Computed values

orthorhombic Sc3CuSe (Cmcm) by r²SCAN → electrons per atom (filled shells, Sc 3d) 1.9, band centre from the Fermi level (filled shells, Sc 3d) -1.67 eV, electrons per atom (filled shells, Cu 3d) 9.6, band centre from the Fermi level (filled shells, Cu 3d) -3.37 eV, electrons per atom (filled shells, Se 4p) 4.7, band centre from the Fermi level (filled shells, Se 4p) -4.90 eV
monoclinic Cu2SnF8 (C2/m) by r2SCAN+U → electrons per atom (filled shells, F 2p) 5.7, band centre from the valence band top (filled shells, F 2p) -3.26 eV
monoclinic barium hexahydroxostannate (BaSn(OH)6) (P2_1/c) by r²SCAN → electrons per atom (filled shells, Ba 5p) 5.9, band centre from the valence band top (filled shells, Ba 5p) -9.62 eV, electrons per atom (filled shells, Sn 5s) 0.7, band centre from the valence band top (filled shells, Sn 5s) -6.29 eV, electrons per atom (filled shells, Sn 5p) 1.0, band centre from the valence band top (filled shells, Sn 5p) -3.66 eV
tetragonal Ca2Mn2Si2C (I4/mmm) by r2SCAN+rVV10 → electrons per atom (filled shells, Mn 3d) 5.6, band centre from the Fermi level (filled shells, Mn 3d) -3.42 eV, electrons per atom (filled shells, Si 3p) 3.6, band centre from the Fermi level (filled shells, Si 3p) -2.76 eV, electrons per atom (filled shells, C 2p) 3.5, band centre from the Fermi level (filled shells, C 2p) -4.29 eV
orthorhombic Zr2Rh (Cmcm) by r²SCAN → electrons per atom (filled shells, Zr 4d) 3.0, band centre from the Fermi level (filled shells, Zr 4d) -2.07 eV, electrons per atom (filled shells, Rh 4d) 8.3, band centre from the Fermi level (filled shells, Rh 4d) -3.12 eV
orthorhombic Mn2NiRh5 (Pbam) by r²SCAN → electrons per atom (filled shells, Mn 3d) 5.5, band centre from the Fermi level (filled shells, Mn 3d) -2.77 eV, electrons per atom (filled shells, Ni 3d) 8.8, band centre from the Fermi level (filled shells, Ni 3d) -1.73 eV, electrons per atom (filled shells, Rh 4d) 8.3, band centre from the Fermi level (filled shells, Rh 4d) -2.83 eV
Cr(BF4)2 (C2/m) by r2SCAN+U+rVV10 → electrons per atom (filled shells, Cr 3d) 4.2, band centre from the valence band top (filled shells, Cr 3d) -1.34 eV, electrons per atom (filled shells, B 2p) 0.8, band centre from the valence band top (filled shells, B 2p) -8.12 eV, electrons per atom (filled shells, F 2p) 5.5, band centre from the valence band top (filled shells, F 2p) -5.91 eV
monoclinic Cs3Au3Ga (C2/m) by r²SCAN → electrons per atom (filled shells, Ga 4p) 2.3, band centre from the Fermi level (filled shells, Ga 4p) -2.74 eV
tetragonal Mg4NiPd (P4/mmm) by r²SCAN → electrons per atom (filled shells, Ni 3d) 9.1, band centre from the Fermi level (filled shells, Ni 3d) -1.56 eV, electrons per atom (filled shells, Pd 4d) 9.7, band centre from the Fermi level (filled shells, Pd 4d) -3.32 eV
NaLiAlTi(PO4)3 (C2) by r²SCAN → electrons per atom (filled shells, Al 3p) 0.8, band centre from the valence band top (filled shells, Al 3p) -5.78 eV, electrons per atom (filled shells, Ti 3d) 1.9, band centre from the valence band top (filled shells, Ti 3d) -4.07 eV, electrons per atom (filled shells, P 3p) 1.0, band centre from the valence band top (filled shells, P 3p) -5.35 eV
orthorhombic SrMgPdZn2 (Imm2) by r²SCAN → electrons per atom (filled shells, Pd 4d) 9.7, band centre from the Fermi level (filled shells, Pd 4d) -3.10 eV, electrons per atom (filled shells, Zn 3d) 10, band centre from the Fermi level (filled shells, Zn 3d) -7.37 eV
triclinic Sn3Bi8 (P-1) by r2SCAN+rVV10 → electrons per atom (filled shells, Sn 5s) 1.6, band centre from the Fermi level (filled shells, Sn 5s) -6.81 eV, electrons per atom (filled shells, Sn 5p) 2.4, band centre from the Fermi level (filled shells, Sn 5p) -3.14 eV, electrons per atom (filled shells, Bi 6s) 1.9, band centre from the Fermi level (filled shells, Bi 6s) -10.87 eV
K3Mn2I8 (R-3m) by r2SCAN+U+rVV10 → electrons per atom (filled shells, K 3p) 6.0, band centre from the Fermi level (filled shells, K 3p) -13.45 eV, electrons per atom (filled shells, Mn 3d) 5.3, band centre from the Fermi level (filled shells, Mn 3d) -3.71 eV, electrons per atom (filled shells, I 5p) 5.6, band centre from the Fermi level (filled shells, I 5p) -1.49 eV
tetragonal La2RhIr3Ga4 (P-4m2) by r²SCAN → electrons per atom (filled shells, Ir 5d) 8.1, band centre from the Fermi level (filled shells, Ir 5d) -2.60 eV, electrons per atom (filled shells, Ga 4s) 1.1, band centre from the Fermi level (filled shells, Ga 4s) -6.99 eV, electrons per atom (filled shells, Ga 4p) 2.0, band centre from the Fermi level (filled shells, Ga 4p) -3.31 eV
monoclinic MoSb2Se (P2_1/c) by r²SCAN → electrons per atom (filled shells, Mo 4d) 5.3, band centre from the Fermi level (filled shells, Mo 4d) -3.10 eV, electrons per atom (filled shells, Sb 5s) 1.7, band centre from the Fermi level (filled shells, Sb 5s) -9.65 eV, electrons per atom (filled shells, Sb 5p) 3.2, band centre from the Fermi level (filled shells, Sb 5p) -3.35 eV
orthorhombic Ba5Au2Ga2 (Cmce) by r²SCAN → electrons per atom (filled shells, Ba 5p) 6.0, band centre from the Fermi level (filled shells, Ba 5p) -14.25 eV, electrons per atom (filled shells, Au 5d) 9.9, band centre from the Fermi level (filled shells, Au 5d) -4.63 eV, electrons per atom (filled shells, Ga 4s) 1.5, band centre from the Fermi level (filled shells, Ga 4s) -5.60 eV
monoclinic Na3Ce2USe6 (C2/m) by r2SCAN+rVV10 → electrons per atom (filled shells, Se 4p) 4.7, band centre from the valence band top (filled shells, Se 4p) -3.16 eV
orthorhombic Ag3Au2Ga (Pmm2) by r²SCAN → electrons per atom (filled shells, Ga 4p) 2.4, band centre from the Fermi level (filled shells, Ga 4p) -3.99 eV
orthorhombic Sc4ZrAu5 (Pmmm) by r²SCAN → electrons per atom (filled shells, Sc 3d) 1.9, band centre from the Fermi level (filled shells, Sc 3d) -2.47 eV, electrons per atom (filled shells, Zr 4d) 3.1, band centre from the Fermi level (filled shells, Zr 4d) -2.17 eV, electrons per atom (filled shells, Au 5d) 9.6, band centre from the Fermi level (filled shells, Au 5d) -5.22 eV
tetragonal Rb2NbI5Br (I4mm) by r2SCAN+rVV10 → electrons per atom (filled shells, Br 4p) 5.3, band centre from the valence band top (filled shells, Br 4p) -3.20 eV
monoclinic CuMgCoF6 (C2/c) by r2SCAN+U → electrons per atom (filled shells, Cu 3d) 9.1, band centre from the valence band top (filled shells, Cu 3d) -2.12 eV, electrons per atom (filled shells, Co 3d) 7.1, band centre from the valence band top (filled shells, Co 3d) -2.48 eV, electrons per atom (filled shells, F 2p) 5.8, band centre from the valence band top (filled shells, F 2p) -4.31 eV
monoclinic Fe(NH3)2PO4 (P2_1/c) by r2SCAN+U → electrons per atom (filled shells, Fe 3d) 5.6, band centre from the valence band top (filled shells, Fe 3d) -5.57 eV, electrons per atom (filled shells, P 3p) 1.0, band centre from the valence band top (filled shells, P 3p) -4.96 eV, electrons per atom (filled shells, O 2p) 5.1, band centre from the valence band top (filled shells, O 2p) -2.76 eV
SbO2F (Cc) by r²SCAN → electrons per atom (filled shells, F 2p) 5.6, band centre from the valence band top (filled shells, F 2p) -4.00 eV
monoclinic La5In4 (C2/m) by r²SCAN → electrons per atom (filled shells, In 5p) 2.2, band centre from the Fermi level (filled shells, In 5p) -1.25 eV